Simulation summary

DD-PBE0 on HSE06 geometries run on germanium, N_Ge, at the measured lattice, charge 0, spin 1/2, about C3v symmetry, nucleus: Ge with 1 N at 2.10 Å and 3 Ge at 2.50 Å, 3.44 Å from the atom with the most spin (remark: probably depends on the cell's size; sensitive to the k-mesh) finished: Voronoi atomic spin population ρ = 0.046 electrons
ωB97X-D3(BJ) run on gaseous i-Si4H10⁺, doublet, cation of: isotetrasilane finished: ZPE = 2.287 eV
HSE06 (partly with r2SCAN force constants) + T-matrix and Boltzmann transport run on β-silicon nitride, N vacancy, site: N 2c (3-fold axis), charge state: +1, 1E20 defects/cc, w/o free-carrier scattering (remark: the same calculation in r2SCAN missed its lab check on dopants that give free carriers; the defect's scattering is probably a little low; this method makes the pure crystal's conductivity far too high; a lower structure may have been missed; this charge state may not be the stable one) finished: average inverse phonon lifetime due to defects at 2 THz = 0.84 ns⁻¹, average inverse phonon lifetime due to defects at 3 THz = 7.6 ns⁻¹, average inverse phonon lifetime due to defects at 4 THz = 87 ns⁻¹, average inverse phonon lifetime due to defects at 6 THz = 130 ns⁻¹, average inverse phonon lifetime due to defects at 8 THz = 110 ns⁻¹, average inverse phonon lifetime due to defects at 12 THz = 110 ns⁻¹
ωB97M-V//ωB97X-D3(BJ) run on gaseous MnH2, name: manganese dihydride (remark: not checked against measurements; unsure, as CCSD(T) disagrees) finished: adiabatic ionization energy (rearranged cation) = 8.24 eV
B3LYP-D4/C-PCM run on second activated complex formed as H3PO4 breaks the Si–N bond of Si(OH)3–NHSi(OH)3 (a cluster mimicking silicon nitride) in aqueous medium, 3 further explicit waters, etchant at 1 mol/L, associative path; at this point: Si-N breaks finished: Si-N bond distance (bond to the leaving group) = 2.286 Å, magnitude of the imaginary vibrational frequency = 102 cm⁻¹
scalar-relativistic r2SCAN run on isolated neutral Al–Ca diatomic system, lowest state found, E_int/V_nn, with V_nn the nuclear repulsion energy (remark: not checked against measurements) finished: φ(r = 0.15 Å) = 0.373, φ(r = 0.2 Å) = 0.286, φ(r = 0.25 Å) = 0.225, φ(r = 0.3 Å) = 0.183, φ(r = 0.35 Å) = 0.154, φ(r = 0.4 Å) = 0.126
RPBE run on tantalum in Im-3m, no. 229, stretched along [110], otherwise unconstrained finished: true stress at 1% tensile strain = 1.68 GPa, true stress at 2.5% tensile strain = 4.32 GPa, true stress at 5% tensile strain = 8.06 GPa, true stress at 7.5% tensile strain = 10.5 GPa
ωB97M-V//ωB97X-D3(BJ) run on gaseous BMe2(NHtBu), name: (tert-butylamino)dimethylborane finished: N 2p character of the vertically ionized orbital = 66 %, C 2p character of the vertically ionized orbital = 16 %, B 2p character of the vertically ionized orbital = 10 %, H 1s character of the vertically ionized orbital = 6 %, r.m.s. radius of the orbital that loses an electron on vertical ionisation = 1.6 Å
PBEsol ΔSCF on r2SCAN+rVV10 geometries run on bare Si(100), with buckled dimers (p(2×2)), Si atom (in H8NSi3; bonded to 3 H and N; Si-N 1.75 Å) of reacted trisilylamine (split into H8NSi3 (on Si) and H (on Si)), coverage 0.85 per nm² (remark: its lab check passed, but had no case like this; other products may be lower) finished: Si 2p3/2 XPS binding energy referred to the vacuum level of the surface before adsorption and calibrated to a single measured peak = 106.52 eV, ΔBE(Si 2p3/2) vs. the substrate peak = 2.18 eV
RPBE run on Hf adatom on the Al/Hf-terminated (111) surface of CrB-type HfAl, ideal bulk truncation, energetically most favorable termination (remark: the same calculation in r2SCAN missed its lab check on pure metals' adatoms; its lowest form is Hf on Al's site plus Al adatom; uses lower magnetic states in which it wasn't relaxed) finished: E_m (∥ [10-1]) = 0.95 eV, total activation energy of diffusion (E_form + E_mig) in the [10-1] direction, stoichiometric crystal at 300 °C = 2.04 eV, diffusion barrier along [10-1] measured from the lowest-energy metastable state on the pathway = 0.74 eV, energy of the saddle point for diffusion in the [10-1] direction with respect to the unreconstructed defect = 0.74 eV
B3LYP-D4/C-PCM with no outer waters run on aqueous species Ni(C2H5O7P2)(H2O)4⁻, octahedral, triplet, ligand bound by 2 phosphoryl O, protonated at alcohol O and phosphoryl O; ligand, in any protonation state: 1-hydroxyethane-1,1-diphosphonate finished: shortest bond length from Ni to the ligand's phosphoryl O = 2.038 Å, longest bond length from Ni to the ligand's phosphoryl O = 2.071 Å, shortest bond distance between nickel and an aqua ligand = 2.097 Å, longest Ni–O(H2O) bond = 2.119 Å
HSE06 on r2SCAN geometries run on a-InGaZnO4 cooled at a rate of 270 × 10¹² K/s, O atom (bonded to 1 In, 1 Ga and 2 Zn; 3.48 Å from the defect) at interstitial H (charge +1; as a hydroxyl; nearest metals Ga at 2.5 Å, In at 2.7 Å, Zn at 3.0 Å, In at 3.2 Å and Ga at 3.6 Å) (remark: such values missed their lab check; a learned potential made the glass; the sign means little, as η is near 1) finished: ¹⁷O quadrupolar coupling constant C_Q = -3.48 MHz
ωB97M-V//r2SCAN+rVV10 run on α-cristobalite SiO2(101) with 4.9 single silanols per nm², reaction O-H* + Si(nPr)(OMe)3 → O-Si(nPr)(OMe)2* + MeOH (first ligand exchange), 1.63 nm² cell (remark: not checked against measurements) finished: binding energy before reaction (negative if bound) = -1.06 eV, energy of the separated products relative to the separated reactants = -0.82 eV, reaction energy from separated reactants to separated products, best site found = -1.00 eV, E_rxn with the gaseous product still adsorbed, relative to the separated reactants = -1.23 eV, ΔE_des of the gaseous product = 0.41 eV
ωB97M-V without VV10//ωB97X-D3(BJ) run on gaseous Mo(allyl), name: (allyl)molybdenum finished: dipole moment = 3.38 D
transition-state theory on r2SCAN+rVV10 run on W native oxide, modeled as a-WO3 with 4.1 OH/nm², tricarbonyl(trimethylenemethane)ruthenium adsorbed on a full inhibitor layer of butylphosphonic acid (bound by BuPO3H2 + OH* → PC4H10O3* + H2O; 1.4 per nm²), 1.46 nm² supercell (remark: not checked against measurements; one patch of a glass that a learned potential made; with estimated vibrations) finished: molecular desorption activation energy from the local Arrhenius slope at 250 °C = 0.63 eV, log10 of the prefactor of molecular desorption in s⁻¹ at 250 °C = 17.6, log10 of the rate constant for non-dissociative desorption in s⁻¹ at 150 °C = 10.1, log10 of the rate constant for non-dissociative desorption in s⁻¹ at 250 °C = 11.5, log10 of the rate constant for non-dissociative desorption in s⁻¹ at 350 °C = 12.5
RPBE//rev-vdW-DF2 run on surface reaction Al(N(CH3)2)3F(ads) → Al(N(CH3)2)2F(ads) + N(CH3)2(ads) on RhAl(110) with mixed Al/Rh termination (remark: DFT didn't follow the whole path) finished: E_TS − E_IS, with the adsorbed reactant as initial state = 0.42 eV
rev-vdW-DF2 run on CH2NH adsorbate on Mo(111) (remark: this method missed its lab check) finished: binding energy to the surface (negative if bound) = -2.38 eV, formation energy E_f with respect to gaseous CH4, NH3 and H2 = 0.02 eV
LAK on r2SCAN geometries run on indium zinc oxide (amorphous, 5 In per 1 Zn), In atom (bonded to 6 O; 3.91 Å from the defect) (the lower in coupling of 2 such) at an O vacancy holding two H (charge 0; as two H on metals; the missing O was bonded to 4 In and 1 Zn; nearest metals Zn at 1.7 Å, In at 2.4 Å, In at 2.6 Å, In at 2.7 Å and In at 2.7 Å) (remark: such values missed their lab check, which had only other elements; a learned potential made the glass) finished: ¹¹⁵In quadrupolar coupling constant C_Q = -236 MHz
PBEsol ΔSCF on r2SCAN+rVV10 geometries run on Ru(0001) slab with an ordered (2×2) overlayer of O adatoms in threefold hcp positions (¼ monolayer), Zr atom (bonded to 4 N, and to O and Ru of the surface) of intact adsorbed Zr(NMe2)4, surface concentration Γ = 0.99 nm⁻² (remark: its lab check passed, but had no case like this; its calibration, in a metal, may not carry over; less sure for a transition metal in a compound) finished: Zr 3d5/2 XPS peak position on a Fermi-referenced binding-energy scale calibrated with one measured line = 179.95 eV
HSE06 on r2SCAN geometries run on indium zinc oxide (amorphous, 1 In per 3 Zn), O atom (bonded to 1 In and 3 Zn; 3.68 Å from the defect) at interstitial H (charge +1; as a hydroxyl; nearest metals Zn at 2.4 Å, Zn at 2.4 Å, Zn at 2.5 Å, Zn at 2.9 Å and Zn at 2.9 Å) (remark: such values missed their lab check; a learned potential made the glass) finished: ¹⁷O quadrupolar coupling constant C_Q = -2.11 MHz
ωB97M-V//ωB97X-D3(BJ) run on dissociative electron capture by gaseous GeOI2 to give GeOI + I⁻ (remark: not checked against measurements) finished: thermochemical threshold E_th(0 K) = -1.01 eV
rev-vdW-DF2//r2SCAN+rVV10 run on adsorbed NH on a bare monoclinic ZrO2 (-111) surface, coverage 0.75 × 10¹⁴ cm⁻², molecular state (remark: not checked against measurements) finished: ΔE_ads (negative means binding) = -2.58 eV
LC-ωPBE-D3(BJ)/SMD//B3LYP-D4 run on breaking of the silicon-silicon bond in SiH(SiH3)2-SiH3 (a molecular model of silicon) by HF under aqueous conditions, 3 additional explicit waters, etchant concentration 1 mol/L, associative mechanism, alternative to the lowest-energy path located (remark: this method missed its lab check) finished: Gibbs free energy barrier at 25 °C (largest rise from the reactants or any preceding minimum) = 132.5 kJ mol⁻¹
harmonic transition-state theory on rev-vdW-DF2 run on conversion of surface-bound AlH(N(CH3)3) to surface-bound Al(N(CH3)3) plus one H adatom on the aluminum/nickel-terminated (110) face of NiAl (remark: this method missed its lab check on barriers) finished: 200 °C forward rate constant, log10(k/s⁻¹) = 10.9, 300 °C forward rate constant, log10(k/s⁻¹) = 11.3, 400 °C forward rate constant, log10(k/s⁻¹) = 11.6, log10 of the reverse rate constant in s⁻¹ at 300 °C, per site at unit coverages = 11.2